Simulation summary

Compound, Case, Functional, Remark, Result
monoclinic (P21/c) ZrO2 with Sn on 37.5% of the cation sites, "stress-free, one quasi-random Zr20Sn12O64 cell", r2SCAN+rVV10, not checked against measurements; the monoclinic phase is strongly distorted, theoretical VBM–CBM gap (counting any defect levels) 3.86 eV
perovskite-phase SrTiO3 with Ca occupying 4 of the Sr sites in 8 formula units, "one quasi-random supercell, (111)-oriented film, 0% epitaxial strain, P1 symmetry", PBEsol, not checked against measurements, theoretical VBM–CBM gap 2.08 eV
antipolar Pbca-Hf0.5Zr0.5O2 with 18.8% of the host cations replaced by aluminum and 4.69% of the oxygen sites left vacant to compensate, "fully relaxed, single Hf13Zr13Al6O61 SQS", HSE06 on r2SCAN+rVV10 geometries, not checked against measurements, theoretical VBM–CBM gap (counting any defect levels) 5.13 eV
antipolar Pbca-Hf0.5Zr0.5O2 with 6.25% of the host cations replaced by yttrium and 1.56% of the oxygen sites left vacant to compensate, "-3% biaxial strain relative to the polar phase's (001) plane, lowest-energy orientation for this phase, one Hf15Zr15Y2O63 SQS cell", HSE06 on r2SCAN+rVV10 geometries, not checked against measurements, theoretical VBM–CBM gap (counting any defect levels) 5.04 eV
wurtzite BeO containing 33.3 at.% zinc relative to total cations, "fully relaxed, single Be32Zn16O48 SQS", LDA, the same calculation in HSE06 missed its lab check, theoretical VBM–CBM gap (counting any defect levels) 3.49 eV
monoclinic (P21/c) HfO2 with Ga on 18.8% of the cation sites and compensating vacancies on 4.69% of the O sites, "stress-free, one quasi-random Hf26Ga6O61 cell", HSE06 on r2SCAN+rVV10 geometries, not checked against measurements, theoretical VBM–CBM gap (counting any defect levels) 5.50 eV
polar orthorhombic (Pca21) Hf0.5Zr0.5O2 with Ti on 6.25% of the cation sites, "(111) film at -1% biaxial strain, one quasi-random Hf15Zr15Ti2O64 cell, uniform polarization reversal with oxygen crossing the cation planes, through Pbcm", HSE06 on r2SCAN+rVV10 geometries, -, theoretical VBM–CBM gap (at the transition state) 4.77 eV
polar Pca2₁ phase of Hf0.5Zr0.5O2 with 12.5 cat.% Sn, "unstressed, a single quasi-random Hf14Zr14Sn4O64 supercell, uniform P reversal in which polar and spacer layers trade places", HSE06 on r2SCAN+rVV10 geometries, -, theoretical VBM–CBM gap (at the transition state) 5.82 eV
perovskite-phase SrTiO3 with Ca occupying 3 of the Sr sites in 8 formula units, "one quasi-random cell, stress-free, space group Pm", DD-PBE0 on r2SCAN+rVV10 geometries, not checked against measurements, theoretical VBM–CBM gap 3.66 eV
"zinc and silicon co-doped AlN, rocksalt phase, at 12.5% and 12.5% of the cation sites, respectively", "fully relaxed, single Al36Zn6Si6N48 SQS", HSE06 on r2SCAN+rVV10 geometries, this method missed its lab check, theoretical VBM–CBM gap (counting any defect levels) 4.28 eV
"180° polarization domain wall on the (100) plane of orthorhombic HfO2 (space group No. 29, Pca2_1)", "tetragonal arrangement kept, polar layers translated by half a lattice period, biaxial strain -1% across the polar direction", HSE06 on r2SCAN+rVV10 geometries, not checked against measurements, "theoretical VBM–CBM gap (of a single domain, on the supercell's k-mesh) 6.12 eV; theoretical VBM–CBM gap (with the walls, on the supercell's k-mesh) 6.06 eV; valence-band offset relative to a single domain 0.05 eV; conduction-band edge shift relative to a single domain -0.02 eV"
antipolar o-ZrO2 (Pbca) with C substituted at 12.5% of the cation sites, "fully relaxed, single Zr28C4O64 SQS", HSE06 on r2SCAN+rVV10 geometries, not checked against measurements, theoretical VBM–CBM gap (counting any defect levels) 4.74 eV
wurtzite AlN with B on 8.33% of the cation sites, "stress-free, one quasi-random Al44B4N48 cell, uniform polarization reversal through the layered hexagonal structure", HSE06 on r2SCAN+rVV10 geometries, -, theoretical VBM–CBM gap (at the transition state) 4.40 eV
tetragonal (P42/nmc) ZrO2 with Ca on 3.12% of the cation sites and Mo on 3.12% of the cation sites, "stress-free, one quasi-random Zr30CaMoO64 cell", HSE06 on r2SCAN+rVV10 geometries, not checked against measurements, theoretical VBM–CBM gap (counting any defect levels) 3.71 eV
"Pca2₁ Hf0.5Zr0.5O2 with 3.12% Mg on cation sites, compensated by vacancies on 1.56% of O sites", "(001) layer biaxially strained by 0%, one Zr16Hf15MgO63 quasirandom cell, no configurational averaging", HSE06 on r2SCAN+rVV10 geometries, not checked against measurements, theoretical VBM–CBM gap (counting any defect levels) 5.26 eV
B3-type Al0.67Sc0.33N with cation-site occupancies of 8.33% Mg and 8.33% Ti, "fully relaxed, single Al24Sc16Ti4Mg4N48 SQS", LDA, the same calculation in HSE06 missed its lab check, theoretical VBM–CBM gap (counting any defect levels) 2.03 eV
wurtzite Al0.67Sc0.33N with Si on 4.17% of the cation sites and C on 4.17% of the anion sites, "stress-free, one quasi-random Al30Sc16Si2C2N46 cell", HSE06, this method missed its lab check, theoretical VBM–CBM gap (counting any defect levels) 3.36 eV
monoclinic (P21/c) ZrO2 with Y on 12.5% of the cation sites and W on 6.25% of the cation sites, "stress-free, one quasi-random Zr26Y4W2O64 cell", HSE06, not checked against measurements, theoretical VBM–CBM gap (counting any defect levels) 3.96 eV
ZrO2 (Pca2₁), "epitaxially strained to the (111) plane of the polar phase at -1% biaxial strain, in its own lowest-energy orientation", HSE06 on r2SCAN+rVV10 geometries, not checked against measurements, theoretical VBM–CBM gap 5.55 eV
tetragonal (P42/nmc) Hf0.5Zr0.5O2 with Al on 3.12% of the cation sites and Ta on 3.12% of the cation sites, "stress-free, one quasi-random Hf15Zr15AlTaO64 cell", HSE06 on r2SCAN+rVV10 geometries, not checked against measurements, theoretical VBM–CBM gap (counting any defect levels) 5.60 eV
"layered hexagonal Al0.75Sc0.25N alloyed with B (8.33% of the cation sublattice), flat layers imposed", "fully relaxed, single Al32Sc12B4N48 SQS", LDA, the same calculation in HSE06 missed its lab check, theoretical VBM–CBM gap (counting any defect levels) 1.46 eV
polar orthorhombic (Pca21) HfO2 with Al on 3.12% of the cation sites and Nb on 3.12% of the cation sites, "stress-free, one quasi-random Hf30AlNbO64 cell", PBEsol, not checked against measurements, theoretical VBM–CBM gap (counting any defect levels) 3.05 eV
"B-doped wurtzite AlN with B on 16.7% of cation sites, filling adjacent (0001) planes one after another", "Al40B8N48 supercell, cell shape and volume relaxed to zero stress", HSE06 on r2SCAN+rVV10 geometries, this method missed its lab check, theoretical VBM–CBM gap (counting any defect levels) 4.64 eV
monoclinic (P21/c) Hf0.5Zr0.5O2 with Be on 3.12% of the cation sites and compensating vacancies on 1.56% of the O sites, "clamped to the polar phase's (111) plane at -2% biaxial strain, in its own lowest orientation, one quasi-random Zr16Hf15BeO63 cell", HSE06 on r2SCAN+rVV10 geometries, not checked against measurements; the monoclinic phase is strongly distorted, theoretical VBM–CBM gap (counting any defect levels) 5.67 eV
B1-SrO/B1-BaO (001) superlattice, "alternating 2 and 2 cation layers, stress-free, space group P4/nmm", DD-PBE0 on r2SCAN+rVV10 geometries, not checked against measurements, theoretical VBM–CBM gap 4.20 eV
"monoclinic (P21/c) HfO2 with Al on 12.5% of the cation sites and compensating vacancies on 3.12% of the O sites, with the dopants clustered on neighbouring sites", "stress-free, Hf28Al4O62 cell", HSE06 on r2SCAN+rVV10 geometries, not checked against measurements, theoretical VBM–CBM gap (counting any defect levels) 5.41 eV
gadolinium-doped tetragonal ZrO2 (space group P42/nmc) with Gd on 18.8% of its cation sites and compensating vacancies on 4.69% of its O sites, "fully relaxed, single Zr26Gd6O61 SQS", LDA, not checked against measurements; nearer to cubic than to tetragonal; 4f levels left out, theoretical VBM–CBM gap (counting any defect levels) 3.74 eV
tetragonal P42/nmc ZrO2 with Ge substituting 6.25% of the cations, "+3% biaxial strain relative to the polar phase's (111) plane, lowest-energy orientation for this phase, one Zr30Ge2O64 SQS cell", r2SCAN+rVV10, "not checked against measurements; the tetragonal cell is distorted, and is tetragonal only on average", theoretical VBM–CBM gap (counting any defect levels) 4.59 eV
polar orthorhombic (Pca21) Hf0.5Zr0.5O2 with Ge on 6.25% of the cation sites, "(001) film at -1% biaxial strain, one quasi-random Hf15Zr15Ge2O64 cell, lowest unconstrained path found for polarization reversal in 32 formula units", HSE06 on r2SCAN+rVV10 geometries, -, theoretical VBM–CBM gap (at the transition state) 5.69 eV
layered hexagonal (held flat) AlN with Sc on 20.8% of the cation sites, "stress-free, one quasi-random Al38Sc10N48 cell", PBEsol, the same calculation in HSE06 missed its lab check, theoretical VBM–CBM gap (counting any defect levels) 2.03 eV
tetragonal (P42/nmc) HfO2 with Yb on 6.25% of the cation sites and compensating vacancies on 1.56% of the O sites, "stress-free, one quasi-random Hf30Yb2O63 cell", HSE06, "not checked against measurements; the tetragonal cell is distorted, and is tetragonal only on average; 4f levels left out", theoretical VBM–CBM gap (counting any defect levels) 6.03 eV
wurtzite GaN containing 33.3 at.% yttrium relative to total cations, "fully relaxed, one Ga32Y16N48 SQS, lowest unconstrained polarization switching pathway found for 48 f.u.", HSE06 on r2SCAN+rVV10 geometries, -, theoretical VBM–CBM gap (at the transition state) 2.66 eV